DFT results

When solution-phase (water) cleavage of Ge-H in cluster GeH₂(GeH₃)-H representing Ge, by H2O aided by NH₃ (3 additional explicit water molecules, 1 M etchant, direct pathway without adduct formation) is calculated with r2SCAN-D4/SMD//B3LYP-D4 (remark: this method missed its lab check; the change with temperature is unreliable; ωB97M-V's barriers for Ge and SiGe are far above those from measured etch rates), the base-10 logarithm of the per-bond Eyring rate in s⁻¹ at 80 °C and an etchant concentration of 1 mol L⁻¹ is -7.9.

We ran r²SCAN on an In atom (with a share of the trapped electrons; neighbours O at 2.14, 2.31, 2.38, 2.38 and 2.39 Å; nearest metal Ga at 2.66 Å; 1.99 Å from the defect) at an O vacancy (charge 0; the missing O was bonded to 1 In and 2 Ga; nearest metals Ga at 1.4 Å, In at 2.0 Å, Ga at 2.7 Å, Ga at 2.9 Å and Ga at 3.3 Å) in amorphous In-Ga mixed oxide with a molar In-to-Ga ratio of 1:5 (remark: a learned potential made the glass) and found that its defect-induced increase in the s-electron population of the atom's sphere is 0.13.

We ran r2SCAN+rVV10 on I at the P position (I_P) in AsIn₄P₃ (space group P4̄3m, no. 215) (ordered phase of the alloy) and found that its nearest-neighbor I-In distance (charge state +2) is 3.03 Å and its off-center displacement of I (charge state +2) is 0.01 Å.

When a surface Si atom (bonded to 3 Si, and to Cu of the adsorbate; 0.1 Å below the adsorbate-free surface's top heavy atom) beside the adsorbed product of the step Si-H* + Cu(hfac)2 → Si-Cu(hfac)* + Hhfac on dimerized Si(100) (2×1) with a monolayer of H, one on each dimer atom (coverage 0.85 × 10¹⁴ cm⁻²) is calculated with r2SCAN on r2SCAN+rVV10 geometries (remark: the product may have lower forms), the Si Bader charge (ground state) is 0.01 e, the net Bader charge of the core-ionized silicon atom, core-hole charge included is -1.07 e, the on-site spin magnetic moment μ_s of Si (ground state, no core hole) is 0.19 Bohr magnetons and the Si atomic spin moment (core-hole state) is 0.14 Bohr magnetons.

When the band of the symmetric Ir-N stretch of N bonded to two C and two Ir (mixed with the skeletal bend at Si bonded to three C and Ir; one mode per cell) at the reacting site before the step SiMe3* → SiMe2* + Me* (earlier: SiMe3(NMe2) dissociates at its bond to NMe2) on bare Ir(111) (1.0 nm² cell) is calculated with GGA-PBEsol (remark: such values missed their lab check in r2SCAN+rVV10), the harmonic vibrational frequency is 312 cm-1.

We ran HSE06-D3(BJ)//r2SCAN+rVV10 on the reaction Zn* + 2 F* + CH3CN(g) → Zn vacancy + ZnF2(CH3CN)(g) at a top Zn atom (originally bonded to 5 F) on (110) surface of ZnF₂ (surface unit cell of 1.65 nm²) (remark: not checked against measurements) and found that its overall ΔE per removed atom is 2.94 eV.

We ran RPBE on rescaled r2SCAN geometries on a free-standing 0.41 nm thick (11-20) film of Al₃Cu₂ (space group P3̄m1, no. 164) (number of atomic layers N = 2) (remark: this method missed its lab check on elements' work functions) and found that its work function is 4.32 eV.

When the decomposition of surface-bound SiH₃CH₃ to surface-bound SiH₂CH₃ and H on Si-terminated IrSi(011) (b < a < c) bearing an Si precoverage of 7.6 per nm² (1.57 nm² surface supercell) is calculated with rev-vdW-DF2, the Si-H separation at the saddle point for the dissociating bond is 1.68 Å, the absolute value of the transition-state imaginary frequency, frozen slab is 179 cm-1, the transition-state net Bader charge of the adsorbate is -0.18 e and the ΔZPE‡ (forward) is -0.05 eV.

We ran r²SCAN on an O atom (of a hydroxyl; neighbours Ga at 1.92 Å (which has 5 O), Ga at 1.94 Å (4 O); H at 0.988 Å; 0.99 Å from the defect) at an O vacancy holding two H (charge +2; as one H on metal and a hydroxyl; the missing O was bonded to 3 Ga; nearest metals Ga at 1.9 Å, Ga at 2.0 Å, Ga at 2.1 Å, Zn at 3.0 Å and Ga at 3.1 Å) in amorphous Ga-Zn mixed oxide with a molar Ga-to-Zn ratio of 5:1 (remark: such values missed their lab check; a learned potential made the glass) and found that its ¹⁷O quadrupolar coupling constant C_Q is 6.96 MHz and its quadrupolar asymmetry parameter η_Q is 0.50.

We ran transition-state theory with Eckart tunneling on PW6B95-D3(BJ)//ωB97X-D3(BJ) on SnH₃(CH₃) + SiH₄ → SnH₄ + SiH₃CH₃ (gas-phase ligand exchange) (remark: not checked against measurements) and found that its log10 rate constant (cm3 molecule-1 s-1, 100 °C, high-P limit) is -50.0, its log10 rate constant (cm3 molecule-1 s-1, 200 °C, high-P limit) is -42.2, its log10 rate constant (cm3 molecule-1 s-1, 300 °C, high-P limit) is -37.0 and its log10 rate constant (cm3 molecule-1 s-1, 400 °C, high-P limit) is -33.4.

When Li at the Ge position (Li_Ge) in alpha-quartz germanium(IV) oxide (space group P3₁21, no. 152) is calculated with HSE06 (remark: a charge may not be stable), the photoluminescence linewidth at 300 K for recombination of a conduction-band electron with the defect in charge state 0 is 0.76 eV.

When the recoil ejection of HfF4 from the surface of fluorinated m-HfO₂ (001) slab, 7.6 bridging F/nm², then 0.9/nm² O each exchanged for 2 F (outward-normal kick to the whole HfF₄ group incl. shared ligands, 3 Hf-O and 3 F-Hf bonds to the surface, Hf 1.70 Å below the highest atom, 1.06 nm² cell, 0 K, one trajectory, 12.74 eV recoil) is calculated with r2SCAN molecular dynamics (remark: may be off, as the trajectory didn't conserve energy well), the potential energy gained by the system at time 16.79 fs is 1.70 eV, the potential energy gained by the system at time 37.59 fs is 3.33 eV, the potential energy gained by the system at time 58.58 fs is 4.56 eV, the potential energy gained by the system at time 85.58 fs is 6.83 eV, the potential energy gained by the system at time 117.35 fs is 8.04 eV and the potential energy gained by the system at time 154.68 fs is 8.20 eV.

When the gas-phase ion-pair formation e⁻ + Ru(NMe2) → Ru⁻ + NMe2⁺ (rearranged) + e⁻ is calculated with B2GP-PLYP-D3(BJ)//ωB97X-D3(BJ) (remark: not checked against measurements; an atom's spin-orbit lowering may be too small), the thermochemical threshold at 0 K is 7.17 eV.

When Pᵢ diffusion in ruthenia (space group P4₂/mnm, no. 136) (easiest diffusion direction, lying in (001)) is calculated with RPBE + harmonic transition-state theory on rescaled r2SCAN geometries and vibrations (remark: not checked against measurements; run without spin, though r2SCAN would give the crystal moments; one saddle of the network is mostly a move of host atoms, with an assumed prefactor; a lower path may have been missed; most of the impurity would be trapped at vacancies, so a measured diffusivity would be lower), the common logarithm of the diffusion constant in m² s⁻¹ at 100 °C is -30.5, the common logarithm of the diffusion constant in m² s⁻¹ at 400 °C is -19.9, the common logarithm of the diffusion constant in m² s⁻¹ at 800 °C is -15.1, the diffusion activation energy Q (from the slope of the Arrhenius plot at 400 °C) is 1.75 eV and the log₁₀ of the diffusivity prefactor in m²/s at 400 °C is -6.8.

We ran DD-PBE0 on HSE06 geometries on a defect pair of Ti at the Mg position and Al at the Mg position (Ti_Mg–Al_Mg) in magnesium monoxide (charge +1, spin 1, about C2v symmetry, nucleus: Ti with 6 O at 2.14 to 2.17 Å, part of the defect and with the most spin) and found that its atomic spin population (Voronoi partitioning) is 1.687 electrons.

When F on O's site next to a vacancy of O in cubic Y2O3 (space group Ia-3) (charge 0, spin 1/2, about C1 symmetry, nucleus: Y with 6 O at 2.24 to 2.36 Å, 3.76 Å from the atom with the most spin) is calculated with DD-PBE0 on HSE06 geometries, the atomic spin population (Voronoi partitioning) is 0.097 electrons.

When a defect pair of W at the Hf position and Sr at the Hf position (W_Hf–Sr_Hf) in hafnium zirconate (space group Pc, no. 7) (polar orthorhombic phase, Hf and Zr in alternate (001) planes, charge +1, spin 1/2, about C1 symmetry, nucleus: Zr with 7 O at 2.03 to 2.29 Å, 4.02 Å from the atom with the most spin) is calculated with DD-PBE0 on HSE06 geometries (remark: this charge is never the stable one; the isotropic part is numerically unsure by about 3 MHz; the isotropic part lacks core polarization), the isotropic component of the ⁹¹Zr hyperfine tensor is -16.3 MHz.

We ran ωB97M-V/SMD//B3LYP-D4 with 12 explicit outer waters on the one-electron reduction of aqueous [WOF₅(OH)]²⁻ to [WOF₅(OH)]³⁻ (remark: the method's mean absolute error on like measurements is 0.19 V) and found that its standard reduction potential vs. SHE is -1.13 V.

When the band of the O-H stretch of OH bonded to two Zr (4 modes per cell) at the reacting site before the step O-H* + HfCl4 → O-HfCl3* + HCl on ZrO₂(001) (monoclinic, hydroxylated, 7.5 bridging OH/nm²) (1.1 nm² supercell) is calculated with rev-vdW-DF2, the mean internuclear distance r of the bonds taking part in the stretch is 0.972 Å.

We ran RPBE + transition-state theory with a kT/h prefactor on an O vacancy near the interface of GeO2 on Ge(001) (model 2) (1.5 Å into the Ge from interface 1, total charge 0, reaction: Ge-Ge + H2 → Ge-H + H-Ge) (remark: one path at one site in one model; the products have a lower arrangement; not checked against measurements) and found that its log10 k_−1 (k_−1 in s⁻¹, reverse step, ZPE-corrected) at 125 °C is -0.4 and its log10 k_−1 (k_−1 in s⁻¹, reverse step, ZPE-corrected) at 400 °C is 5.3.

When the gas-phase ligand exchange Mo((CH3)3CN)2(N(CH3)2)2 + SiH2Cl2 → Mo((CH3)3CN)2(N(CH3)2)Cl + SiH2ClN(CH3)2 is calculated with r2SCAN-D4//ωB97X-D3(BJ) (remark: not checked against measurements), the ΔH_rxn at 298 K is -56.0 kJ/mol.

When a C atom (bonded to O and Mo, and to O of the surface) of intact adsorbed Mo(CO)6 on pristine hexagonal La₂O₃(0001) (coverage 0.83 × 10¹⁴ cm⁻²) is calculated with r2SCAN on r2SCAN+rVV10 geometries (remark: a bond of the surface opens), the C Bader charge (ground state) is 1.20 e.

When the mean spectrum of 8 random O atoms in amorphous Ga-Zn mixed oxide with a molar Ga-to-Zn ratio of 2:1 (defect-free, melt-quenched sample 6, broadened by 1 eV, energy scale aligned to the experimental peak of ZnO) is calculated with r2SCAN with half a core hole (remark: not checked against measurements; a learned potential made the glass), the O K-edge XANES peak cross-section (only peak) is 1.07 Mb.

When an O atom (bonded to 2 Al at 1.85 to 2.04 Å and 1 Hf at 2.19 Å; 2.3 Å from the defect's centre; 1.2 Å into the amorphous Al2O3 from the interface) at an O vacancy (charge +2; 0.5 Å into the amorphous Al2O3 from the interface) in a stack of HfO₂ on Al₂O₃ (both amorphous) is calculated with PBEsol ΔSCF on HSE06 geometries (remark: atoms' shifts narrowly missed their lab check; one small model of the interface; includes a wider rearrangement of the stack), the oxygen 1s binding energy minus its average over the interior of the amorphous Al₂O₃ lacking the defect is 0.90 eV, the initial-state contribution to the O 1s core-level shift relative to the mean line position inside defect-free amorphous Al₂O₃ is 1.54 eV and the O 1s final-state shift, referenced to the mean peak position in the interior of the pristine amorphous Al₂O₃ is -0.64 eV.

When interstitial O near the a-ZrO₂/a-SiO₂ interface (d = 0.8 Å from interface 1 into a-ZrO₂, bonding: 2 O (q = +2), 3 Zr (q = -2)) is calculated with HSE06 (remark: one site in one model; shallow levels aren't counted; the defect moves or rebonds away from this site; its depth differs with its charge), the stable charge state q at E_F = E_V (amorphous ZrO₂) is 2 e and the equilibrium charge state at E_F = E_C in a-ZrO₂ is -2 e.

When a Si dangling bond (backed by two Si and one Ge, a centre of the Pb family) with added Cl near the interface of SiO₂ on biaxially strained Si₀.₇₅Ge₀.₂₅(001) (in-plane lattice constant of Si) (0.9 Å from interface 1 on the Si₀.₇₅Ge₀.₂₅ side) is calculated with HSE06 (remark: one site in one model), the total spin magnetization in charge state 0 is 0.00 Bohr magnetons, the shortest bond length of the Cl atom, to Si, charge state 0 is 2.072 Å and the atomic charge of Cl in the intrinsic atomic orbital basis, charge state 0 is -0.27 e.

When amorphous GeSe with one added W atom (q = +1, midgap Fermi level, mean over the most stable site in each supercell) is calculated with HSE06 on r2SCAN geometries (remark: not checked against measurements; a learned potential made the glass), the incorporation energy relative to an isolated W atom is -6.44 eV.

When Ru(dmpd) adsorbed on Ru(10-15) precovered with 13.3 O per nm² (1.35 nm² cell, dmpd: 2,4-dimethylpentadienyl) is calculated with RPBE//rev-vdW-DF2 (remark: the same calculation in rev-vdW-DF2 missed its lab check on clean surfaces; the search may have missed a lower arrangement of the layer; it binds differently on the clean surface), the weakening of adsorption relative to the clean surface (positive if weaker) is 1.73 eV.

We ran rev-vdW-DF2 on the reaction Ru(dmbd)(CO)3* → Ru(CH3C(CH2)C(CH2)CH2)(CO)3* + H* on Al-terminated RuAl(100) precovered with 1.2 dmbd per nm² (1.61 nm² cell, dmbd: 2,3-dimethylbutadiene) (remark: this method missed its lab check on clean surfaces' barriers; the barrier may be far too high, as the path may not begin at the reactant's lowest pose; it binds differently on the clean surface) and found that its E_TS(covered) − E_TS(clean), both relative to the gas phase is 0.78 eV.

When the gas-phase abstraction Cu(P(CH3)3)(acac) + NH2 → Cu(P(CH2)(CH3)2)(acac) + NH3 (acac: acetylacetonate) is calculated with PBE0-D3(BJ)//ωB97X-D3(BJ) (remark: the same calculation in ωB97M-V missed its lab check on activation energies; the saddle lies below the separated products), the enthalpy barrier at 298 K with respect to the free reactants on the doublet potential energy surface is -39.4 kJ/mol.

We ran HSE06 on r2SCAN geometries on an O atom (bonded to 4 Zn; 3.52 Å from the defect) at an O vacancy with one H 2.9 Å away (charge -1; as H on metal; the missing O was bonded to 4 Zn; the metals nearest to the vacant site are Zn at 1.1 Å, Zn at 1.6 Å, Zn at 2.2 Å, Zn at 3.2 Å and Zn at 3.3 Å) in amorphous In-Ga-Zn-O (In:Ga:Zn = 1:1:4) (remark: such values missed their lab check; a learned potential made the glass; metals trap two of the electrons, and in HSE06 such forms are almost never as stable as charge +1; includes a lasting rearrangement of the glass) and found that its ¹⁷O quadrupolar coupling constant C_Q is 4.05 MHz.

We ran r²SCAN on the 48 In atoms in amorphous In-Zn oxide (In:Zn = 2:1) (defect-free, quenched sample 5) (remark: not checked against measurements; a learned potential made the glass) and found that its average initial-state chemical shift in In 1s binding energy for the 21 sites that are 5-fold coordinated by oxygen, referenced to the mean over all indium sites is 0.10 eV and its average initial-state chemical shift in In 1s binding energy for the 26 sites that are 6-fold coordinated by oxygen, referenced to the mean over all indium sites is -0.10 eV.